Computed values

With GGA-PBE, we obtain for CsCl-type LiAg (remark: without LO-TO splitting) a highest zone-center phonon of 312 cm-1.
With GGA-PBEsol, we obtain for monoclinic SnGeSi2O8 in C2 an electron effective mass of 0.64 m_e.
Calculations on rhombohedral Hf4ZrN5 in R-3m with GGA-PBEsol yield a density of states within about 0.2 eV of the Fermi level of 0.327 states/eV per atom.
With HSE, we obtain for trigonal PbMg2Se3 in P-3m1 a theoretical smallest direct gap of 1.906 eV.
Calculations on orthorhombic Ce2Al2GeSi in Imm2 (+2% [001] uniaxial strain) with GGA-PBE yield a longest distance from Al to its first shell of neighbours of 2.498 Å and a mean transverse strain of -0.629 %.
Calculations on tetragonal CdZnO2 in P-4m2 with HSE yield a theoretical band gap of 1.5 eV.
Calculations on monoclinic YSc6InN8 in C2/m (under 3 GPa) with PET-MAD-S 1.6 (machine-learned potential) yield a volume of 12 Å³/atom.
Calculations on monoclinic W5S6Se4 in Cm (ε_biax = -0.8% in the (001) plane) with r2SCAN+D3(BJ) yield a longest distance from W to its first shell of neighbours of 2.538 Å and a strain normal to the (001) plane of 0.649 %.